Relaxed structures from a DFT study of a Ge vacancy near the interface of SiO2 on Si0.75Ge0.25(110) strained to Si

They can include metastable forms and reference structures, such as a clean host or a free molecule. Learned potentials proposed many of the starting structures, and made any amorphous part.

A periodic cell (Ge23H6O73Si128), relaxed in r2SCAN:
230
Lattice="10.8886 0 0 0 11.5491 0 -0.1192 0.8476 31.2664" pbc="T T T"
Si 1.502 0.381 0.635
Si 1.514 4.149 0.562
Si 7.982 6.14 0.645
Si 7.953 2.222 0.657
Si 2.873 6.092 0.691
Si 1.474 7.956 0.656
Si 2.737 9.941 0.713
Si 2.908 2.263 0.8
Si 6.724 8.097 0.849
Si 8.086 9.999 0.817
Si 6.649 0.282 0.879
Si 6.703 4.196 0.864
Si 0.028 0.381 2.536
Si 9.507 2.273 2.488
Si 0.03 4.194 2.488
Si 9.504 6.097 2.492
Ge 0.023 8.025 2.567
Si 9.549 10.006 2.637
Si 4.039 6.107 2.726
Si 4.007 9.98 2.697
Si 5.358 0.326 2.802
Si 4.055 2.258 2.819
Ge 5.423 4.191 2.841
Ge 5.4 8.06 2.796
Si 8.168 2.27 4.5
Si 1.288 4.241 4.535
Si 8.2 6.125 4.527
Si 1.275 0.361 4.576
Si 2.687 6.115 4.623
Si 1.332 8.027 4.581
Ge 2.674 9.98 4.643
Ge 8.171 9.99 4.614
Si 6.766 0.383 4.654
Ge 2.648 2.306 4.7
Si 6.866 4.209 4.702
Si 6.821 8.021 4.679
Si 10.858 0.32 6.523
Ge 9.471 2.247 6.515
Ge 10.858 4.239 6.546
Si 4.082 6.108 6.544
Si 9.513 6.196 6.498
Si -0.002 8.067 6.49
Si 5.415 0.367 6.597
Si 5.451 8.029 6.591
Si 4.092 9.968 6.586
Si 9.513 9.969 6.578
Ge 4.069 2.371 6.697
Si 5.565 4.284 6.663
Si 1.304 8.042 8.435
Ge 1.349 0.325 8.487
Si 6.759 0.378 8.5
Si 8.133 2.279 8.508
Ge 2.678 6.089 8.498
Si 6.784 8.087 8.539
Si 2.726 9.908 8.509
Si 8.112 10.018 8.478
Si 2.607 2.339 8.618
Si 1.156 4.245 8.642
Si 6.958 4.307 8.619
Ge 8.436 6.345 8.651
Si 10.621 7.856 10.179
Si 9.465 2.182 10.445
Si 4.07 6.081 10.431
Si 9.483 9.906 10.371
Si -0.031 11.813 10.442
Ge 5.369 11.812 10.448
Si 4.006 2.234 10.479
Ge 5.449 4.142 10.481
Si 5.455 7.965 10.474
Si 4.027 9.839 10.468
Si 10.601 4.234 10.629
Ge 8.433 5.767 12.149
Si 1.123 7.877 12.243
Si 8.089 2.079 12.348
Ge 2.631 6.019 12.327
Si 6.904 7.787 12.323
Si 2.603 9.772 12.342
Si 2.654 2.148 12.389
Si 6.812 4.028 12.433
Si 1.265 4.063 12.385
Ge 8.155 9.804 12.353
Si 6.74 11.73 12.399
Si 1.336 11.751 12.354
Si 4.042 2.108 14.29
Ge 9.508 2.146 14.261
Si 5.416 4.01 14.326
Ge 4.084 6.003 14.297
Si 9.523 5.957 14.273
Si 5.502 7.904 14.296
Si 10.829 7.887 14.297
Si 4.012 9.769 14.299
Si 9.474 9.789 14.35
Ge 0.006 11.708 14.342
Si 5.357 11.718 14.287
Si 0.017 4.073 14.362
Si 1.481 4.018 16.19
Si 2.735 5.969 16.247
Ge 8.065 5.974 16.162
Si 8.062 9.834 16.238
Si 6.714 11.736 16.221
Si 2.789 2.084 16.263
Ge 8.163 2.11 16.262
Si 6.716 4.022 16.27
Ge 1.292 7.893 16.312
Si 2.729 9.815 16.33
Si 1.372 11.757 16.31
Si 6.679 7.939 16.353
Si 9.514 5.875 18.021
Si 0.185 4.128 18.081
Si 9.403 9.913 18.145
Si 4.111 2.104 18.219
Si 9.649 2.261 18.161
Si 5.432 4.039 18.249
Si 4.024 5.926 18.2
Si 10.658 7.915 18.215
Si -0.031 11.747 18.23
Si 5.444 11.722 18.199
Si 5.285 7.877 18.357
Si 3.991 9.899 18.364
O 8.578 5.444 19.317
H 3.18 2.088 19.388
O 8.628 2.69 19.389
O 1 4.275 19.525
O 3.059 5.932 19.533
O 6.445 11.674 19.509
O 6.38 4.038 19.609
O 8.546 10.066 19.554
O 0.838 11.542 19.615
O 3.098 10.208 19.732
O 6.105 7.629 19.79
Si 7.965 4.072 19.928
Si 1.882 5.297 20.432
Si 0.26 7.888 20.504
Si 7.439 10.822 20.452
Si 1.757 10.607 20.57
O 0.988 6.516 21.002
O 1.047 9.22 20.998
H 9.812 7.918 21.129
Si 6.117 8.155 21.316
O 6.663 9.679 21.295
O 8.299 4.105 21.484
O 8.087 11.869 21.5
O 2.5 4.503 21.682
O 1.966 11.437 21.934
O 4.636 8.192 21.99
O 6.993 7.184 22.295
O 3.094 2.088 22.573
O 4.957 3.968 22.572
Si 3.362 3.674 22.739
Si 8.745 4.587 22.939
Si 7.708 0.821 22.992
O 6.617 2.005 22.991
O 9.201 6.149 23.011
Si 2.087 0.958 23.142
O 9.986 3.708 23.455
Si 8.112 7.26 23.483
O 0.712 1.664 23.636
Si 6.096 3.406 23.593
Si 4.456 8.323 23.597
O 8.426 8.856 23.645
O 9.037 1.267 23.769
O 7.383 4.367 23.813
O 7.02 11.153 23.77
O 3.215 9.269 23.964
Si 10.219 2.277 24.181
O 4.127 6.855 24.219
O 5.831 8.91 24.238
O 2.948 4.037 24.273
Si 7.238 9.702 24.4
O 2.697 11.764 24.449
H 0.375 9.2 24.823
O 0.797 10.061 24.821
O 5.36 3.267 25.04
O 7.841 6.848 25.049
Si 2.396 10.254 24.958
Si 3.916 3.797 25.56
O 10.123 2.533 25.79
Si 3.627 6.7 25.757
O 2.024 6.966 25.868
O 7.61 9.921 25.959
O 10.307 7.184 26.118
O 9.102 4.901 26.34
O 4.021 5.233 26.313
Si 8.831 6.495 26.286
H 6.704 0.717 26.455
O 3.288 2.691 26.537
O 2.88 10.017 26.492
O 4.394 7.846 26.589
Si 0.817 7.068 26.938
Si 9.481 3.453 26.96
Si 6.791 10.902 26.976
O 5.325 10.29 27.167
Si 4.092 9.283 27.273
O 8.142 2.834 27.643
O 8.163 7.068 27.639
O 1.391 1.351 27.813
O 0.867 5.807 27.921
O 1.021 8.353 27.884
Si 2.668 2.32 27.968
O 10.502 3.604 28.214
O 7.494 10.908 28.432
O 9.878 12.075 28.56
O 2.195 3.681 28.72
O 9.698 9.472 28.724
Si 0.802 4.496 28.839
O 3.873 8.918 28.841
O 3.752 1.536 28.883
O 7.404 4.998 28.943
Si 7.473 3.4 29.009
Si 7.451 6.597 29.005
Si 0.55 12.171 28.979
O 5.946 2.895 29.101
O 5.945 7.194 29.095
Si 0.375 9.227 29.061
O 1.126 10.662 29.142
Si 8.943 10.857 29.097
Si 4.815 2.124 29.948
Si 4.786 8.04 29.857
O 8.329 2.964 30.329
O 8.339 7.035 30.305
O 0.668 1.383 30.409
O 0.556 4.891 30.391
O 0.506 8.552 30.522
O 3.803 7.038 30.672
O 8.859 10.96 30.703
O 5.533 0.966 30.817
H 3.561 10.809 30.839
O 4.014 3.115 30.946
O 5.533 9.063 30.861
H 5.598 5.086 31.023

A periodic cell (Ge23H6O73Si128), relaxed in r2SCAN:
230
Lattice="10.8886 0 0 0 11.5491 0 -0.1192 0.8476 31.2664" pbc="T T T"
Si 1.507 4.054 0.545
Si 1.493 0.275 0.639
Si 7.937 2.104 0.64
Si 7.967 6.03 0.648
Si 2.859 5.997 0.692
Si 1.453 7.855 0.684
Si 2.721 9.83 0.741
Si 6.628 0.159 0.849
Si 2.897 2.156 0.776
Si 6.689 4.082 0.844
Si 8.077 9.885 0.819
Si 6.714 7.986 0.865
Si 0.014 4.057 2.447
Si 0.011 0.233 2.533
Si 9.49 2.131 2.474
Si 9.49 5.961 2.49
Ge 0.007 7.889 2.611
Si 9.53 9.865 2.647
Si 4.032 5.997 2.722
Si 3.986 9.837 2.729
Si 5.346 0.18 2.785
Si 4.051 2.117 2.786
Ge 5.399 4.063 2.811
Ge 5.404 7.935 2.824
Si 8.137 2.114 4.48
Si 1.304 4.085 4.458
Si 8.191 5.965 4.525
Si 1.257 0.187 4.57
Si 6.749 0.208 4.645
Ge 2.623 2.124 4.644
Si 2.674 5.983 4.617
Ge 8.175 9.838 4.634
Si 6.84 4.061 4.666
Si 1.287 7.866 4.661
Si 6.826 7.872 4.71
Ge 2.664 9.799 4.69
Ge -0.006 4.078 6.435
Si 10.848 0.176 6.519
Ge 9.462 2.105 6.476
Si 4.072 5.985 6.538
Si 9.482 5.988 6.507
Ge 4.06 2.15 6.607
Si 5.465 4.084 6.565
Si 10.83 7.888 6.604
Si 9.507 9.82 6.61
Si 5.396 11.701 6.593
Si 5.52 7.839 6.672
Si 4.064 9.748 6.663
Si 8.085 2.08 8.443
Si 1.287 4.071 8.448
Si 2.678 2.184 8.542
Si 6.801 4.035 8.48
Ge 2.675 6.011 8.497
Si 8.146 9.81 8.534
Si 6.758 11.714 8.491
Ge 1.345 11.762 8.478
Si 6.915 7.81 8.636
Si 1.147 7.85 8.639
Si 2.634 9.742 8.584
Ge 8.416 5.788 8.659
Si 10.612 4.237 10.185
Si 9.472 2.187 10.339
Ge 5.448 4.143 10.44
Si 4.073 6.086 10.429
Si -0.028 11.815 10.432
Ge 5.373 11.812 10.441
Si 4.01 2.233 10.457
Si 5.464 7.967 10.488
Si 4.032 9.838 10.477
Si 9.485 9.905 10.462
Si 10.609 7.854 10.677
Si 1.151 4.231 12.184
Ge 8.463 6.348 12.169
Si 2.597 2.301 12.316
Si 8.144 2.285 12.278
Si 6.969 4.308 12.281
Ge 2.637 6.107 12.327
Si 1.349 11.862 12.343
Si 6.747 0.401 12.391
Si 1.271 8.064 12.445
Si 6.791 8.068 12.428
Si 2.695 9.933 12.412
Ge 8.129 10.025 12.412
Si 4.059 2.326 14.2
Ge 9.526 2.288 14.218
Si 0.002 4.234 14.235
Si 5.518 4.205 14.215
Ge 4.098 6.132 14.294
Si 9.559 6.166 14.285
Ge 0.026 11.852 14.337
Si 5.379 11.931 14.289
Si 0 8.065 14.417
Si 5.442 8.091 14.375
Si 9.489 9.942 14.382
Si 4.043 9.986 14.368
Si 1.461 4.179 16.094
Si 2.816 2.275 16.197
Ge 8.208 2.266 16.24
Si 6.749 4.166 16.21
Si 2.744 6.103 16.247
Ge 8.076 6.13 16.157
Si 6.736 11.916 16.224
Si 8.065 9.993 16.251
Si 1.396 11.937 16.303
Ge 1.34 8.055 16.396
Si 6.693 8.089 16.381
Si 2.744 10.001 16.371
Si 0.2 4.259 18.019
Si 9.529 6.002 18.015
Si 9.683 2.388 18.148
Si 4.122 2.256 18.171
Si 5.459 4.173 18.19
Si 4.046 6.046 18.19
Si 10.662 8.041 18.243
Si 9.418 10.047 18.15
Si -0.001 11.88 18.233
Si 5.464 11.871 18.202
Si 5.298 8.003 18.363
Si 4.026 10.042 18.38
H 3.174 2.265 19.327
O 8.619 5.56 19.325
O 8.666 2.81 19.379
O 1.062 4.395 19.436
O 6.411 4.155 19.544
O 6.46 11.807 19.517
O 3.13 6.025 19.559
O 8.555 10.182 19.555
O 0.87 11.634 19.612
O 6.104 7.714 19.795
O 3.145 10.332 19.756
Si 7.983 4.185 19.91
Si 1.922 5.377 20.406
Si 0.277 7.967 20.523
Si 7.437 10.922 20.452
Si 1.782 10.694 20.571
O 1.017 6.587 20.983
O 1.09 9.293 20.98
H 9.856 7.999 21.202
Si 6.121 8.241 21.321
O 6.653 9.77 21.278
O 8.258 4.198 21.477
O 8.09 11.941 21.521
O 2.493 4.533 21.65
O 4.644 8.266 22.003
O 1.967 11.492 21.953
O 7.005 7.268 22.292
O 3.104 2.128 22.591
O 4.947 4.017 22.567
Si 3.351 3.72 22.727
Si 8.721 4.638 22.941
Si 7.699 0.866 23.016
O 6.61 2.05 23.007
O 9.193 6.194 23.026
Si 2.09 1.005 23.163
O 9.955 3.738 23.438
Si 8.111 7.313 23.496
O 0.71 1.717 23.626
Si 6.078 3.451 23.597
Si 4.458 8.368 23.611
O 8.429 8.906 23.676
O 9.031 1.296 23.795
O 7.363 4.414 23.819
O 7.011 11.194 23.788
O 3.217 9.31 23.991
Si 10.214 2.316 24.174
O 4.127 6.889 24.211
O 2.924 4.087 24.257
O 5.832 8.947 24.261
Si 7.235 9.747 24.425
O 2.68 11.801 24.476
O 0.792 10.088 24.843
H 0.374 9.225 24.872
O 5.329 3.297 25.036
Si 2.39 10.286 24.986
O 7.832 6.879 25.056
Si 3.878 3.816 25.551
Si 3.608 6.715 25.742
O 10.145 2.561 25.781
O 2.004 6.984 25.836
O 7.6 9.96 25.985
O 10.292 7.165 26.141
O 9.067 4.891 26.338
O 3.988 5.248 26.309
Si 8.809 6.488 26.293
H 6.667 0.729 26.542
O 3.241 2.693 26.507
O 2.869 10.033 26.521
O 4.372 7.852 26.587
Si 0.816 7.03 26.931
Si 9.469 3.448 26.954
Si 6.771 10.903 27.027
O 5.312 10.275 27.213
Si 4.072 9.275 27.3
O 8.139 2.791 27.62
O 8.132 7.035 27.65
O 1.379 1.288 27.803
Si 2.655 2.265 27.94
O 0.91 5.733 27.863
O 1.027 8.281 27.918
O 10.479 3.585 28.215
O 7.485 10.866 28.478
O 9.874 12.009 28.571
O 2.184 3.605 28.726
O 9.694 9.407 28.722
O 3.759 1.466 28.819
Si 0.808 4.451 28.818
O 7.392 4.932 28.935
O 3.859 8.873 28.859
Si 7.466 3.332 28.994
Si 7.426 6.531 29.007
Si 0.55 12.102 28.976
O 5.943 2.815 29.084
O 5.916 7.12 29.097
Si 0.366 9.161 29.083
O 1.124 10.593 29.147
Si 8.945 10.79 29.115
Si 4.809 2.03 29.912
Si 4.759 7.963 29.862
O 8.317 2.876 30.312
O 8.317 6.957 30.307
O 0.672 1.302 30.41
O 0.563 4.861 30.364
O 0.473 8.492 30.549
O 3.767 6.952 30.656
O 8.882 10.865 30.725
O 5.52 0.863 30.777
O 3.995 3.004 30.916
O 5.506 8.96 30.892
H 3.559 10.689 30.877
H 5.597 4.975 30.991

A periodic cell (Ge23H6O73Si128, charge +1, net moment 1 μB), relaxed in r2SCAN:
230
Lattice="10.8886 0 0 0 11.5491 0 -0.1192 0.8476 31.2664" pbc="T T T"
Si 1.507 0.327 0.631
Si 7.946 2.158 0.647
Si 1.512 4.098 0.55
Si 2.867 6.039 0.687
Si 7.97 6.083 0.664
Si 1.464 7.902 0.664
Si 2.731 9.88 0.723
Si 2.909 2.21 0.788
Si 8.081 9.943 0.813
Si 6.634 0.219 0.865
Si 6.697 4.135 0.856
Si 6.718 8.042 0.856
Si 0.02 0.302 2.523
Si 9.506 2.203 2.473
Si 0.022 4.127 2.466
Si 9.493 6.027 2.53
Ge 0.015 7.952 2.59
Si 9.543 9.931 2.635
Si 4.033 6.05 2.725
Si 3.992 9.9 2.715
Si 5.346 0.248 2.796
Si 4.055 2.189 2.806
Ge 5.414 4.129 2.828
Ge 5.405 7.991 2.813
Si 8.161 2.192 4.475
Si 1.287 4.165 4.497
Si 1.258 0.268 4.562
Si 6.775 0.297 4.632
Si 2.675 6.047 4.617
Si 8.202 6.042 4.593
Si 1.294 7.936 4.629
Ge 8.18 9.908 4.615
Ge 2.622 2.209 4.665
Si 6.859 4.13 4.687
Si 6.829 7.947 4.698
Ge 2.658 9.883 4.667
Si 10.846 0.243 6.51
Ge 9.461 2.172 6.488
Ge 10.862 4.151 6.499
Si 4.083 6.044 6.526
Si 5.441 0.262 6.578
Ge 4.062 2.234 6.63
Si 5.488 4.161 6.587
Si 9.494 6.086 6.626
Si 5.473 7.943 6.613
Si 10.855 7.977 6.574
Si 4.099 9.886 6.599
Si 9.507 9.891 6.588
Ge 1.328 0.271 8.47
Si 6.776 0.256 8.495
Si 8.115 2.168 8.469
Si 6.786 4.095 8.549
Si 1.277 4.155 8.502
Ge 2.709 6.057 8.485
Si 1.321 7.996 8.49
Si 2.729 9.874 8.515
Si 8.145 9.893 8.507
Si 2.657 2.231 8.563
Si 6.788 7.983 8.593
Ge 8.197 6.014 8.721
Si 9.465 2.197 10.394
Si 10.787 4.117 10.409
Si 4.07 6.08 10.433
Si 0.014 8.037 10.438
Si 9.499 9.903 10.42
Si -0.025 11.818 10.44
Ge 5.397 11.809 10.447
Si 3.982 2.192 10.47
Ge 5.383 4.099 10.465
Si 5.41 7.991 10.483
Si 4.018 9.876 10.476
Ge 8.226 6.004 12.103
Si 8.123 2.169 12.324
Si 1.272 4.138 12.319
Ge 2.669 6.07 12.347
Si 2.645 2.192 12.377
Si 6.803 4.094 12.368
Si 1.302 8.024 12.395
Si 6.789 7.956 12.376
Si 2.705 9.903 12.42
Ge 8.156 9.89 12.385
Si 1.329 11.808 12.366
Si 6.761 11.822 12.402
Si 9.55 6.059 14.149
Ge 9.514 2.214 14.25
Si 4.051 2.19 14.272
Si 0.009 4.144 14.282
Si 5.442 4.085 14.308
Ge 4.101 6.064 14.318
Si -0.028 7.979 14.33
Si 5.406 11.826 14.313
Si 5.462 8.003 14.362
Si 4.05 9.904 14.37
Si 9.48 9.862 14.372
Ge 0.008 11.776 14.352
Si 1.466 4.098 16.136
Ge 8.091 6.051 16.072
Si 2.789 2.17 16.241
Si 6.749 4.096 16.247
Si 6.745 11.831 16.245
Ge 8.199 2.191 16.269
Si 2.736 6.033 16.258
Ge 1.302 7.961 16.348
Si 8.071 9.91 16.251
Si 1.372 11.84 16.319
Si 6.704 8.007 16.37
Si 2.724 9.903 16.362
Si 9.529 5.935 17.963
Si 0.197 4.19 18.051
Si 4.115 2.179 18.197
Si 9.671 2.326 18.174
Si 5.446 4.106 18.227
Si 4.037 5.985 18.205
Si 10.655 7.973 18.227
Si 9.411 9.977 18.158
Si 5.451 11.793 18.21
Si -0.019 11.811 18.251
Si 5.303 7.932 18.372
Si 4.007 9.961 18.381
O 8.529 5.501 19.203
H 3.182 2.186 19.364
O 8.642 2.758 19.388
O 1.041 4.343 19.471
O 6.445 11.738 19.521
O 6.378 4.077 19.593
O 3.101 5.984 19.556
O 8.535 10.113 19.551
O 0.869 11.589 19.616
O 6.105 7.666 19.804
O 3.125 10.256 19.753
Si 7.964 4.145 19.899
Si 1.906 5.337 20.426
Si 0.262 7.92 20.517
Si 7.433 10.868 20.46
Si 1.773 10.646 20.582
O 0.999 6.548 20.993
O 1.056 9.255 20.98
H 9.82 7.949 21.152
Si 6.118 8.195 21.334
O 6.652 9.723 21.291
O 8.325 4.241 21.442
O 8.098 11.9 21.506
O 2.492 4.509 21.668
O 4.636 8.226 22.002
O 1.969 11.457 21.952
O 7.003 7.23 22.308
O 3.106 2.102 22.58
O 4.952 3.996 22.555
Si 3.36 3.691 22.733
Si 8.749 4.643 22.929
Si 7.71 0.852 22.998
O 6.635 2.049 22.968
O 9.213 6.201 23.044
Si 2.092 0.982 23.158
O 9.971 3.729 23.428
Si 8.111 7.303 23.51
O 0.717 1.701 23.625
Si 6.096 3.441 23.576
Si 4.45 8.351 23.611
O 8.417 8.899 23.673
O 9.042 1.285 23.774
O 7.377 4.412 23.781
O 7.008 11.193 23.776
O 3.201 9.286 23.978
Si 10.22 2.306 24.168
O 4.132 6.875 24.221
O 2.946 4.057 24.266
O 5.82 8.949 24.251
Si 7.224 9.746 24.417
O 2.688 11.783 24.469
O 0.789 10.083 24.846
H 0.364 9.223 24.873
O 5.363 3.289 25.023
Si 2.389 10.27 24.979
O 7.832 6.878 25.071
Si 3.915 3.806 25.552
O 10.135 2.559 25.775
Si 3.627 6.706 25.756
O 2.023 6.971 25.864
O 7.59 9.966 25.976
O 10.305 7.177 26.132
O 9.081 4.901 26.342
O 4.019 5.238 26.311
Si 8.825 6.498 26.299
H 6.651 0.74 26.511
O 3.29 2.689 26.521
O 2.878 10.021 26.511
O 4.393 7.848 26.595
Si 0.821 7.052 26.939
Si 9.478 3.455 26.952
Si 6.767 10.921 27.012
O 5.316 10.283 27.224
Si 4.082 9.275 27.295
O 8.145 2.815 27.633
O 8.167 7.054 27.665
O 1.395 1.321 27.802
Si 2.672 2.296 27.948
O 0.887 5.78 27.908
O 1.023 8.325 27.902
O 10.496 3.594 28.209
O 7.492 10.913 28.46
O 9.884 12.054 28.568
O 2.196 3.646 28.716
O 9.694 9.451 28.728
Si 0.809 4.472 28.825
O 3.758 1.504 28.857
O 3.859 8.88 28.857
Si 7.478 3.365 29.003
O 7.414 4.965 28.962
Si 7.455 6.564 29.022
Si 0.56 12.142 28.973
O 5.952 2.858 29.099
O 5.945 7.156 29.112
Si 0.369 9.201 29.071
Si 8.947 10.839 29.104
O 1.128 10.632 29.153
Si 4.816 2.08 29.929
Si 4.776 7.994 29.862
O 8.327 2.91 30.325
O 8.338 6.994 30.332
O 0.684 1.35 30.406
O 0.561 4.863 30.38
O 0.486 8.524 30.537
O 3.795 6.983 30.672
O 8.872 10.926 30.716
O 5.524 0.915 30.801
O 4.012 3.063 30.937
O 5.512 9.009 30.886
H 3.569 10.741 30.861
H 5.595 5.031 31.014

A periodic cell (Ge23H6O73Si128, charge +2), relaxed in r2SCAN:
230
Lattice="10.8886 0 0 0 11.5491 0 -0.1192 0.8476 31.2664" pbc="T T T"
Si 1.514 4.099 0.532
Si 1.505 0.327 0.607
Si 7.946 2.157 0.626
Si 7.971 6.082 0.635
Si 1.468 7.903 0.643
Si 2.869 6.039 0.67
Si 2.733 9.882 0.697
Si 6.638 0.218 0.847
Si 2.909 2.208 0.765
Si 6.698 4.135 0.835
Si 6.721 8.043 0.835
Si 8.084 9.942 0.794
Si 0.024 4.124 2.447
Si 0.024 0.304 2.507
Si 9.504 2.202 2.455
Si 9.5 6.029 2.485
Ge 0.019 7.955 2.568
Si 9.546 9.933 2.617
Si 4.037 6.052 2.708
Si 3.995 9.906 2.688
Si 5.35 0.249 2.779
Si 4.054 2.186 2.785
Ge 5.411 4.125 2.805
Ge 5.404 7.994 2.791
Si 1.258 0.275 4.544
Si 8.159 2.191 4.457
Si 1.292 4.165 4.475
Si 8.191 6.044 4.52
Si 6.77 0.295 4.62
Ge 2.628 2.212 4.646
Si 2.678 6.048 4.598
Si 1.305 7.944 4.6
Ge 2.663 9.89 4.639
Ge 8.182 9.913 4.596
Si 6.858 4.13 4.664
Si 6.829 7.956 4.675
Si 10.852 0.249 6.495
Ge 9.463 2.176 6.469
Ge -0.02 4.148 6.473
Si 4.086 6.047 6.506
Si 9.507 6.095 6.517
Si 10.857 7.988 6.532
Si 5.436 0.259 6.57
Ge 4.067 2.237 6.612
Si 5.494 4.167 6.569
Si 5.463 7.952 6.585
Si 4.08 9.886 6.585
Si 9.509 9.901 6.57
Ge 1.329 0.269 8.462
Si 6.769 0.28 8.488
Si 8.127 2.184 8.456
Si 1.294 4.144 8.477
Si 6.807 4.115 8.539
Ge 2.724 6.046 8.473
Ge 8.161 6.081 8.506
Si 1.3 7.956 8.465
Si 2.708 9.859 8.518
Si 8.139 9.921 8.483
Si 2.674 2.224 8.555
Si 6.768 8.026 8.57
Si 9.464 2.201 10.392
Si -0.027 4.084 10.408
Si 4.07 6.085 10.432
Si -0.013 8.032 10.423
Si 9.46 9.898 10.418
Si -0.019 11.813 10.436
Ge 5.392 11.81 10.444
Si 3.998 2.206 10.469
Ge 5.404 4.121 10.461
Si 5.412 7.992 10.482
Si 4.01 9.868 10.472
Si 8.132 2.179 12.33
Si 1.29 4.122 12.342
Si 2.66 2.181 12.38
Si 6.801 4.093 12.385
Ge 2.679 6.056 12.353
Ge 8.154 6.056 12.374
Si 1.269 7.977 12.407
Si 6.756 8.005 12.407
Si 2.674 9.884 12.404
Ge 8.152 9.915 12.406
Si 1.324 11.804 12.369
Si 6.752 11.84 12.404
Si 4.046 2.185 14.289
Ge 9.51 2.211 14.264
Si 0.02 4.127 14.308
Si 5.431 4.083 14.328
Ge 4.095 6.064 14.334
Si 9.584 6.058 14.273
Si 5.392 11.819 14.313
Si -0.023 7.992 14.372
Si 5.434 8.015 14.39
Si 4.016 9.902 14.377
Si 9.48 9.871 14.389
Ge 0.012 11.781 14.364
Ge 8.065 6.051 16.142
Si 1.468 4.091 16.163
Si 2.792 2.167 16.263
Ge 8.19 2.183 16.278
Si 6.738 4.087 16.268
Si 2.731 6.031 16.272
Si 8.068 9.913 16.265
Si 1.366 11.845 16.338
Si 6.731 11.824 16.25
Ge 1.309 7.967 16.381
Si 6.693 8.018 16.387
Si 2.72 9.912 16.383
Si 9.528 5.936 18.014
Si 0.193 4.186 18.075
Si 4.113 2.175 18.223
Si 9.662 2.321 18.189
Si 4.032 5.987 18.219
Si 9.408 9.973 18.176
Si 5.452 11.793 18.226
Si 5.437 4.104 18.253
Si 10.655 7.975 18.252
Si -0.025 11.809 18.269
Si 5.296 7.935 18.387
Si 4.008 9.965 18.398
O 8.545 5.5 19.261
H 3.17 2.176 19.381
O 8.622 2.754 19.387
O 1.039 4.336 19.49
O 6.461 11.741 19.52
O 6.376 4.091 19.609
O 3.08 5.996 19.555
O 8.533 10.103 19.564
O 0.866 11.582 19.626
O 6.109 7.669 19.805
O 3.122 10.257 19.761
Si 7.96 4.138 19.931
Si 1.904 5.335 20.444
Si 0.262 7.92 20.548
Si 7.435 10.868 20.474
Si 1.774 10.646 20.598
O 0.991 6.541 21.011
O 1.062 9.252 20.996
H 9.816 7.956 21.17
Si 6.115 8.195 21.34
O 6.64 9.726 21.293
O 8.323 4.201 21.47
O 8.103 11.9 21.512
O 2.512 4.51 21.67
O 4.631 8.22 21.997
O 1.978 11.465 21.957
O 7.006 7.227 22.301
O 3.123 2.104 22.583
O 4.968 3.999 22.566
Si 3.377 3.693 22.743
Si 8.757 4.635 22.949
Si 7.721 0.854 23.008
O 6.642 2.047 22.979
O 9.214 6.196 23.033
Si 2.108 0.988 23.166
O 9.989 3.735 23.445
Si 8.115 7.3 23.504
O 0.733 1.708 23.627
Si 6.106 3.438 23.592
Si 4.447 8.348 23.608
O 8.42 8.896 23.666
O 9.058 1.289 23.771
O 7.389 4.407 23.805
O 7.021 11.192 23.783
O 3.199 9.283 23.974
Si 10.236 2.306 24.174
O 4.137 6.872 24.218
O 5.822 8.948 24.237
O 2.954 4.061 24.27
Si 7.227 9.74 24.417
O 2.7 11.782 24.472
O 0.787 10.094 24.831
H 0.352 9.24 24.873
O 5.367 3.285 25.035
Si 2.386 10.27 24.974
O 7.835 6.873 25.062
Si 3.92 3.809 25.559
O 10.149 2.55 25.781
Si 3.633 6.707 25.754
O 2.03 6.971 25.857
O 7.582 9.95 25.98
O 10.309 7.174 26.121
O 9.088 4.897 26.333
O 4.026 5.241 26.317
Si 8.831 6.493 26.287
H 6.665 0.737 26.505
O 3.287 2.693 26.525
O 2.865 10.015 26.508
O 4.399 7.854 26.587
Si 9.481 3.452 26.946
Si 0.825 7.046 26.928
Si 6.762 10.916 27.008
O 5.302 10.298 27.216
Si 4.077 9.279 27.286
O 8.144 2.812 27.618
O 8.167 7.05 27.65
O 1.39 1.317 27.793
Si 2.666 2.291 27.945
O 0.893 5.771 27.893
O 1.024 8.316 27.897
O 10.489 3.592 28.212
O 7.482 10.901 28.46
O 9.876 12.047 28.552
O 2.189 3.635 28.726
O 9.689 9.442 28.716
Si 0.806 4.469 28.817
O 3.855 8.881 28.85
O 3.749 1.495 28.855
Si 7.475 3.361 28.985
O 7.405 4.961 28.953
Si 7.451 6.561 29
Si 0.55 12.137 28.957
O 5.951 2.849 29.087
O 5.944 7.156 29.099
Si 0.364 9.195 29.058
O 1.12 10.628 29.148
Si 8.942 10.831 29.09
Si 4.775 7.994 29.845
Si 4.816 2.073 29.915
O 8.327 2.909 30.309
O 8.338 6.992 30.309
O 0.67 1.347 30.394
O 0.556 4.871 30.372
O 0.48 8.52 30.528
O 3.799 6.98 30.662
O 8.879 10.921 30.705
O 5.523 0.909 30.792
H 3.575 10.743 30.839
O 4.022 3.06 30.93
O 5.509 9.007 30.875
H 5.59 5.029 31
